Simulation summary

bond-breaking step CH₂C(O)CHC(CH₂)O* → CH₂C(O)CHC(CH)O* + hydrogen adatom on ruthenium (0001) with a preadsorbed CO density of 3.9 nm⁻², lateral cell area: 1.02 nm²
functional: harmonic transition-state theory on rev-vdW-DF2
remark: this method missed its lab check on clean surfaces' barriers
log10 of the forward rate constant in s⁻¹ (200 °C): 3.6
log10 of the forward rate constant in s⁻¹ (300 °C): 5.4
log10 of the forward rate constant in s⁻¹ (400 °C): 6.6
log10 of the backward rate constant in s⁻¹ (300 °C, per site at unit coverages): 7.9